First-principles data

When a (112̄0)-oriented surface of Ti₂CN (space group R3̄m) (film 9.1 angstroms in thickness) is calculated with vdW-DF2, the density of states within about 0.2 eV of the Fermi level is 0.485 states/eV per atom.
When a (110)-oriented surface of Cu (space group Fm3̄m) (film 6.2 angstroms in thickness) is calculated with LDA, the surface energy is 2.06 J/m2. Experimentally, Cu (Fm-3m) has a mean surface energy of 1.67 J/m² (solid-vapour, used for boundary data at 1065 C).